Formula; Space group; System; Functional; Result
cubic Cu6SnWSe8; F-43m; vacancy on the copper sublattice; r²SCAN with HSE06 band edges; "charge-state transition level (0/-1) referenced to the VBM 0.14 eV; charge-state transition level (0/-1) under the CBM 0.91 eV"
(0001)-oriented hexagonal LaZnGa surface; P63/mmc; outermost layer La, subsurface ZnGa; r2SCAN meta-GGA; E_vac − EF 3.0 eV